Calculated properties

gas-phase dissociative ionization e⁻ + Ti(OMe)4(OMe2) → Ti(OMe)3(OMe2) + OCH3⁺ (rearranged) + 2 e⁻ by B2GP-PLYP-D3(BJ)//ωB97X-D3(BJ) (remark: not checked against measurements) => 0 K thermochemical limit for the reaction 11.26 eV
electron-attachment-induced ligand dissociation of gaseous NbCl5(thf) into NbCl5⁻ and THF, thf: tetrahydrofuran by r²SCAN-D4//ωB97X-D3(BJ) (remark: not checked against measurements) => 0 K thermochemical limit for the reaction -2.02 eV
gas-phase dissociative ionization SbCl3(thf) + e⁻ → SbCl3 + C4H8O⁺ + 2 e⁻, thf: tetrahydrofuran by ωB97M-V//ωB97X-D3(BJ) (remark: not checked against measurements) => 0 K thermochemical limit for the reaction 9.70 eV
gas-phase ion-pair formation e⁻ + Y(EtCp) → Y⁺ + EtCp⁻ + e⁻ by CCSD(T)//ωB97X-D3(BJ) (remark: not checked against measurements; a ground state's spin is unsure) => 0 K thermochemical limit for the reaction 8.62 eV
gas-phase dissociative electron attachment e⁻ + Ru(acac)2(cod) → Ru(acac)(cod) + acac⁻, acac: acetylacetonato, cod: 1,5-cyclooctadiene by B2GP-PLYP-D3(BJ)//ωB97X-D3(BJ) (remark: not checked against measurements) => 0 K thermochemical limit for the reaction 0.21 eV
gas-phase ion-pair formation e⁻ + ZrH(iPr)3 → ZrH(iPr)2⁺ (rearranged) + iPr⁻ + e⁻ by B2GP-PLYP-D3(BJ)//ωB97X-D3(BJ) (remark: not checked against measurements) => 0 K thermochemical limit for the reaction 8.31 eV
the gas-phase dissociative ionization e⁻ + SbCl2(NEtMe) → SbCl2 + NEtMe⁺ (rearranged) + 2 e⁻ by PBE0-D3(BJ)//ωB97X-D3(BJ) (remark: not checked against measurements) => 0 K thermochemical limit for the reaction 7.56 eV
the gas-phase dissociative ionization e⁻ + TaF4(NiPr2) → TaF3(NiPr2) + F⁺ + 2 e⁻ by B2GP-PLYP-D3(BJ)//ωB97X-D3(BJ) (remark: not checked against measurements) => 0 K thermochemical limit for the reaction 23.44 eV